Simulation summary

Formula	Symmetry	Case	Method	Result
triclinic Pd13Si2	P-1, triclinic	As on the Si site, 1 of 4 replaced	GGA-PBEsol	substitution energy 1.06 eV
rhombohedral Ti3Nb2Al2	R-3m, rhombohedral	-	r²SCAN	lattice constant a 4.520 Å; lattice constant c 20.12 Å